Calculated properties

| crystal | symmetry | case | functional | occupied surface-state energy relative to the VBM [eV] | lowest empty surface level below the bottom of the conduction band [eV] | tensile surface stress τ averaged over in-plane directions [N/m] |
|---|---|---|---|---|---|---|
| (11$\bar{2}$0) La$_{3}$CuSiS$_{7}$ surface | P6$_{3}$ | outermost layer La, subsurface LaS | r2SCAN | 0.56 | 0.28 | 0.3 |